First-principles data

At the AMSET without the carriers' screening of phonons (r2SCAN's bands fitted to HSE06's, with spin-orbit coupling) level, orthorhombic K2SnO3 (potassium metastannate) [#62] shows a fraction of electron scattering due to polar phonons in the pure crystal at 900 K of 99 %, a ratio of the maximum n-type power factor along the best axis to the worst-axis power factor at the same carrier concentration (AMSET, 900 K) of 1.7, a maximum n-type power factor along the best axis at 900 K (AMSET) of 2.3 μW/(cm K²), a σ (AMSET, n_e = 10¹⁹ cm⁻³, T = 900 K) of 8 S/cm and an AMSET-calculated mobility at 900 K for an electron concentration of 10¹⁹ cm⁻³ of 5 cm² V⁻¹ s⁻¹.